{"compound": "BaMgGe", "space_group": "P2_13", "system": "(110) facet, d_slab = 15.3 Å", "method": "HSE12s", "electron affinity [eV]": 2.10}
{"compound": "Hf2Rh2Au", "space_group": "P4/mbm", "system": "(101) facet, d_slab = 10.3 Å", "method": "BEEF-vdW", "remark": "doubtful: it includes the strain energy of another functional's geometry", "surface energy [J/m2]": 1.75}
{"compound": "Mg4Y5Ag", "space_group": "P4/mmm", "system": "La substituting for Y (site 3 of 3), 1 in 20", "method": "DFT-HSE06", "density of states within about 0.4 eV of the Fermi level [states/eV per atom]": 0.787}
{"compound": "CsVCl6", "space_group": "C2/m", "system": "(010) facet, d_slab = 10.3 Å", "method": "HSE03", "electron affinity [eV]": 6.15}
{"compound": "Ti3Sb", "space_group": "I4/mcm", "system": "(101) surface, 9.3 Å film", "method": "DFT-r2SCAN", "mean distance to the nearest neighbour [Å]": 2.695, "distance between the film's outermost nuclei [Å]": 7.961, "shortest distance between two atoms [Å]": 2.600}
{"compound": "MgTiO3", "space_group": "P-1", "system": "(100) surface, 5.0 Å film", "method": "DFT-HSE06", "surface energy [J/m2]": 0.73}
{"compound": "TiMo6Al", "space_group": "C2/m", "system": "neutral interstitial O atom (O_i), vs. pure elements, 24 atoms/cell", "method": "TM", "remark": "doubtful: it includes the strain energy of another functional's geometry", "formation energy [eV]": -1.79}
{"compound": "Mg2ScWO6", "space_group": "R3", "system": "Sr substituting for Mg (site 2 of 2), 1 in 8", "method": "r2SCAN-L", "remark": "doubtful: it includes the strain energy of another functional's geometry", "substitution energy [eV]": 0.57}